Computed values

DFT-PBEsol predicts that Ba3MgSe4 [Pm-3m, No. 221] has a bulk modulus of 43 GPa.

PET-OMAD-S (machine-learned potential) gives Rh2Ir [Immm, No. 71] a bulk modulus of 309 GPa.

PET-MAD-S 1.6 (machine-learned potential) predicts that Zr3InB [Pm-3m, No. 221] has a bulk modulus of 118 GPa.

PET-OMat-S (machine-learned potential) gives PtPdTe4 [P-3m1, No. 164] a bulk modulus of 54 GPa.

PET-MAD-S 1.6 (machine-learned potential) gives Ru3InSi2 [P4/mmm] a bulk modulus of 193 GPa.

PET-OMat-S (machine-learned potential) gives DyY2Si6 [R-3m, No. 166] a bulk modulus of 81 GPa.

DFT-PBEsol gives Y2ScCu2AgO6 [C2, No. 5] a bulk modulus of 129 GPa.

SevenNet-l3i5 (machine-learned potential) predicts that Rb2PdF5 [P4/mmm] has a bulk modulus of 19 GPa.